r2SCAN+rVV10 gives Sc10In3Te3 (space group P-62m, hexagonal) an average volume per atom of 22.9 Å³ per atom.
r²SCAN predicts that Tc3NiP4 (space group Pm, monoclinic) has a ΔHf of -0.63 eV atom⁻¹.
r2SCAN+rVV10 gives Rb2SnO2(011) surface (space group P-1, triclinic) an ionization potential (IP) of 3.10 eV.
r²SCAN predicts that the (100) surface of L12 FeNi3 (space group Pm-3m) has a surface energy of 2.61 J m-2.